tetragonal ZrInSn2 (space group P4/mmm, no. 123) / r2SCAN meta-GGA / plasma energy: 4.96 eV / square root of the mean-square Fermi velocity: 6.55 ×10⁵ m/s / product of electrical resistivity ρ and carrier mean free path λ: 14.6 ×10⁻¹⁶ Ω m² / lowest free-carrier plasma energy: 4.78 eV / max. plasma freq.: 5.30 eV / best-axis ρλ: 14.4 ×10⁻¹⁶ Ω m²
orthorhombic Sr3Sn4 (space group Immm, no. 71) / r2SCAN meta-GGA / plasma energy: 3.19 eV / square root of the mean-square Fermi velocity: 5.68 ×10⁵ m/s / product of electrical resistivity ρ and carrier mean free path λ: 28.5 ×10⁻¹⁶ Ω m² / lowest free-carrier plasma energy: 2.29 eV / max. plasma freq.: 4.10 eV / best-axis ρλ: 18.1 ×10⁻¹⁶ Ω m²
hexagonal La2NiSb2 (space group P6_3/mmc, no. 194) / r²SCAN+rVV10 / plasma energy: 1.15 eV / square root of the mean-square Fermi velocity: 3.04 ×10⁵ m/s / product of electrical resistivity ρ and carrier mean free path λ: 119 ×10⁻¹⁶ Ω m² / lowest free-carrier plasma energy: 0.89 eV / max. plasma freq.: 1.25 eV / best-axis ρλ: 106 ×10⁻¹⁶ Ω m²
Pd2Bi5 (space group C2/c) / r²SCAN+rVV10 / plasma energy: 4.02 eV / square root of the mean-square Fermi velocity: 5.88 ×10⁵ m/s / product of electrical resistivity ρ and carrier mean free path λ: 19.1 ×10⁻¹⁶ Ω m² / lowest free-carrier plasma energy: 3.67 eV / max. plasma freq.: 4.59 eV / best-axis ρλ: 15.6 ×10⁻¹⁶ Ω m²
orthorhombic Zr3CoIr2ZnAl2 (space group Amm2, no. 38) / r2SCAN meta-GGA / plasma energy: 2.97 eV / square root of the mean-square Fermi velocity: 3.12 ×10⁵ m/s / product of electrical resistivity ρ and carrier mean free path λ: 19.9 ×10⁻¹⁶ Ω m² / lowest free-carrier plasma energy: 1.95 eV / max. plasma freq.: 4.25 eV / best-axis ρλ: 11.3 ×10⁻¹⁶ Ω m²
orthorhombic Zn4Ga5Al2 (space group Immm, no. 71) / r2SCAN meta-GGA / plasma energy: 7.26 eV / square root of the mean-square Fermi velocity: 10.7 ×10⁵ m/s / product of electrical resistivity ρ and carrier mean free path λ: 10.8 ×10⁻¹⁶ Ω m² / lowest free-carrier plasma energy: 5.59 eV / max. plasma freq.: 9.35 eV / best-axis ρλ: 7.27 ×10⁻¹⁶ Ω m²
CeYSeS (space group R3m) / r2SCAN meta-GGA / plasma energy: 3.21 eV / square root of the mean-square Fermi velocity: 4.22 ×10⁵ m/s / product of electrical resistivity ρ and carrier mean free path λ: 22.5 ×10⁻¹⁶ Ω m² / lowest free-carrier plasma energy: 2.45 eV / max. plasma freq.: 3.53 eV / best-axis ρλ: 19.3 ×10⁻¹⁶ Ω m²
rhombohedral Ca3MnNb3N8 (space group R-3m, no. 166) / r2SCAN meta-GGA / plasma energy: 2.66 eV / square root of the mean-square Fermi velocity: 4.47 ×10⁵ m/s / product of electrical resistivity ρ and carrier mean free path λ: 32.1 ×10⁻¹⁶ Ω m² / lowest free-carrier plasma energy: 1.86 eV / max. plasma freq.: 2.98 eV / best-axis ρλ: 26.1 ×10⁻¹⁶ Ω m²
monoclinic Ba4AsSBr2 (space group P2/m, no. 10) / r²SCAN+rVV10 / plasma energy: 2.84 eV / square root of the mean-square Fermi velocity: 5.97 ×10⁵ m/s / product of electrical resistivity ρ and carrier mean free path λ: 36.7 ×10⁻¹⁶ Ω m² / lowest free-carrier plasma energy: 2.80 eV / max. plasma freq.: 2.86 eV / best-axis ρλ: 36.0 ×10⁻¹⁶ Ω m²
Nb4MnRu5 (space group C2/m) / r2SCAN meta-GGA / plasma energy: 3.28 eV / square root of the mean-square Fermi velocity: 3.02 ×10⁵ m/s / product of electrical resistivity ρ and carrier mean free path λ: 15.1 ×10⁻¹⁶ Ω m² / lowest free-carrier plasma energy: 2.95 eV / max. plasma freq.: 3.77 eV / best-axis ρλ: 11.7 ×10⁻¹⁶ Ω m²
tetragonal MoCrAl (space group I4mm, no. 107) / r2SCAN meta-GGA / plasma energy: 2.45 eV / square root of the mean-square Fermi velocity: 3.60 ×10⁵ m/s / product of electrical resistivity ρ and carrier mean free path λ: 31.7 ×10⁻¹⁶ Ω m² / lowest free-carrier plasma energy: 2.02 eV / max. plasma freq.: 2.64 eV / best-axis ρλ: 30.2 ×10⁻¹⁶ Ω m²
hexagonal Y3PdPt2Sn3 (space group P-62m, no. 189) / r2SCAN meta-GGA / plasma energy: 3.14 eV / square root of the mean-square Fermi velocity: 5.13 ×10⁵ m/s / product of electrical resistivity ρ and carrier mean free path λ: 26.3 ×10⁻¹⁶ Ω m² / lowest free-carrier plasma energy: 2.61 eV / max. plasma freq.: 3.99 eV / best-axis ρλ: 15.9 ×10⁻¹⁶ Ω m²
MnRhTiSe4 (space group Cm) / r2SCAN meta-GGA / plasma energy: 1.70 eV / square root of the mean-square Fermi velocity: 2.76 ×10⁵ m/s / product of electrical resistivity ρ and carrier mean free path λ: 49.6 ×10⁻¹⁶ Ω m² / lowest free-carrier plasma energy: 1.12 eV / max. plasma freq.: 1.96 eV / best-axis ρλ: 36.4 ×10⁻¹⁶ Ω m²
orthorhombic Sr3Pt4Ge4 (space group Immm, no. 71) / r2SCAN meta-GGA / plasma energy: 3.80 eV / square root of the mean-square Fermi velocity: 5.54 ×10⁵ m/s / product of electrical resistivity ρ and carrier mean free path λ: 20.1 ×10⁻¹⁶ Ω m² / lowest free-carrier plasma energy: 2.30 eV / max. plasma freq.: 4.60 eV / best-axis ρλ: 14.1 ×10⁻¹⁶ Ω m²
rhombohedral ZrAg2Zn9 (space group R-3m, no. 166) / r2SCAN meta-GGA / plasma energy: 2.95 eV / square root of the mean-square Fermi velocity: 3.89 ×10⁵ m/s / product of electrical resistivity ρ and carrier mean free path λ: 25.9 ×10⁻¹⁶ Ω m² / lowest free-carrier plasma energy: 2.79 eV / max. plasma freq.: 3.03 eV / best-axis ρλ: 23.7 ×10⁻¹⁶ Ω m²
monoclinic Zr4CoRh3 (space group Pm, no. 6) / r2SCAN meta-GGA / plasma energy: 2.47 eV / square root of the mean-square Fermi velocity: 2.97 ×10⁵ m/s / product of electrical resistivity ρ and carrier mean free path λ: 25.6 ×10⁻¹⁶ Ω m² / lowest free-carrier plasma energy: 2.26 eV / max. plasma freq.: 2.65 eV / best-axis ρλ: 22.8 ×10⁻¹⁶ Ω m²
tetragonal Ca4LaSe5 (space group I4/mmm, no. 139) / r²SCAN+rVV10 / plasma energy: 2.41 eV / square root of the mean-square Fermi velocity: 5.92 ×10⁵ m/s / product of electrical resistivity ρ and carrier mean free path λ: 52.6 ×10⁻¹⁶ Ω m² / lowest free-carrier plasma energy: 0.73 eV / max. plasma freq.: 2.90 eV / best-axis ρλ: 36.7 ×10⁻¹⁶ Ω m²
hexagonal Y3Ir2PdAl3 (space group P-62m, no. 189) / r2SCAN meta-GGA / plasma energy: 3.94 eV / square root of the mean-square Fermi velocity: 4.74 ×10⁵ m/s / product of electrical resistivity ρ and carrier mean free path λ: 16.1 ×10⁻¹⁶ Ω m² / lowest free-carrier plasma energy: 2.77 eV / max. plasma freq.: 5.59 eV / best-axis ρλ: 7.89 ×10⁻¹⁶ Ω m²
monoclinic BaFe3As3 (space group P2_1/m, no. 11) / r2SCAN meta-GGA / plasma energy: 2.31 eV / square root of the mean-square Fermi velocity: 4.21 ×10⁵ m/s / product of electrical resistivity ρ and carrier mean free path λ: 42.4 ×10⁻¹⁶ Ω m² / lowest free-carrier plasma energy: 0.97 eV / max. plasma freq.: 3.70 eV / best-axis ρλ: 17.5 ×10⁻¹⁶ Ω m²
orthorhombic GeTe2 (space group Ibam, no. 72) / r²SCAN+rVV10 / plasma energy: 1.04 eV / square root of the mean-square Fermi velocity: 3.39 ×10⁵ m/s / product of electrical resistivity ρ and carrier mean free path λ: 178 ×10⁻¹⁶ Ω m² / lowest free-carrier plasma energy: 0.97 eV / max. plasma freq.: 1.11 eV / best-axis ρλ: 169 ×10⁻¹⁶ Ω m²
tetragonal BaAu2SnSi (space group P4/nmm, no. 129) / r2SCAN meta-GGA / plasma energy: 5.21 eV / square root of the mean-square Fermi velocity: 7.93 ×10⁵ m/s / product of electrical resistivity ρ and carrier mean free path λ: 14.8 ×10⁻¹⁶ Ω m² / lowest free-carrier plasma energy: 4.44 eV / max. plasma freq.: 5.56 eV / best-axis ρλ: 12.7 ×10⁻¹⁶ Ω m²
cubic YCu4In (space group F-43m, no. 216) / r2SCAN meta-GGA / plasma energy: 0.91 eV / square root of the mean-square Fermi velocity: 3.62 ×10⁵ m/s / product of electrical resistivity ρ and carrier mean free path λ: 257 ×10⁻¹⁶ Ω m²
tetragonal YThPd6 (space group P4/mmm, no. 123) / r2SCAN meta-GGA / plasma energy: 4.00 eV / square root of the mean-square Fermi velocity: 8.77 ×10⁵ m/s / product of electrical resistivity ρ and carrier mean free path λ: 27.9 ×10⁻¹⁶ Ω m² / lowest free-carrier plasma energy: 3.54 eV / max. plasma freq.: 4.20 eV / best-axis ρλ: 24.5 ×10⁻¹⁶ Ω m²
tetragonal Sc2NiCu (space group P4/mmm, no. 123) / r2SCAN meta-GGA / plasma energy: 5.84 eV / square root of the mean-square Fermi velocity: 5.41 ×10⁵ m/s / product of electrical resistivity ρ and carrier mean free path λ: 8.09 ×10⁻¹⁶ Ω m² / lowest free-carrier plasma energy: 5.77 eV / max. plasma freq.: 5.88 eV / best-axis ρλ: 8.04 ×10⁻¹⁶ Ω m²